Computed values

1. cubic BaCl2 in Fm-3m: DFT (PBEsol) formation energy per atom -2.64 eV atom⁻¹ [expt.: BaCl2 (Pnma): formation enthalpy -858.6 kJ/mol]